Computed values

Ta3Ru in Fm-3m / Meep, on r²SCAN / dense L/S contrast of the mask 91.9 % / reticle-induced offset in best focus between two pitches 9.3 nm